Calculated properties

With HSE06, as a correction to r2SCAN+rVV10, we obtain for the Cd3HgSe4 (1 1 0) surface (P-43m) an ionization energy I from DFT-HSE06 of 6.12 eV and a depth of the HSE06 conduction band edge below the vacuum level at the most stable surface of 5.00 eV.
Calculations on the beta-tin(II) fluoride (1 0 1) surface (P212121) with HSE06, as a correction to r2SCAN+rVV10 yield an ionization energy I from DFT-HSE06 of 6.15 eV and a depth of the HSE06 conduction band edge below the vacuum level at the most stable surface of 1.92 eV.
With HSE06, as a correction to r2SCAN+rVV10, we obtain for the BeHgSe2 (1 1 0) surface (I-42d) an ionization energy I from DFT-HSE06 of 6.05 eV and an E_vac − EC (HSE06) of 4.15 eV.
Calculations on the (101) surface of LaAsTe (Pnma) with HSE06, as a correction to r2SCAN+rVV10 yield an ionization energy I from DFT-HSE06 of 4.15 eV and an E_vac − EC (HSE06) of 3.71 eV.
Calculations on the ZnCu2GeTe3S (1 3 0) surface (Cm) with HSE06, as a correction to r2SCAN+rVV10 yield an ionization energy I from DFT-HSE06 of 4.92 eV and an E_vac − EC (HSE06) of 4.28 eV.
Calculations on the CdAg2SiSe3S (0 0 1) surface (Cm) with HSE06, as a correction to r2SCAN+rVV10 yield an ionization energy I from DFT-HSE06 of 5.40 eV and a depth of the HSE06 conduction band edge below the vacuum level at the most stable surface of 3.80 eV.
With HSE06, as a correction to r2SCAN+rVV10, we obtain for the (0001) surface of BiSbTeSe2 (R3m) (remark: from the mean of two unlike faces) an ionization energy I from DFT-HSE06 of 4.96 eV and a depth of the HSE06 conduction band edge below the vacuum level at the most stable surface of 4.44 eV.
With HSE06, as a correction to r2SCAN+rVV10, we obtain for the AlCdSbTe (11-20) surface (R3m) an ionization energy I from DFT-HSE06 of 5.38 eV and a depth of the HSE06 conduction band edge below the vacuum level at the most stable surface of 3.63 eV.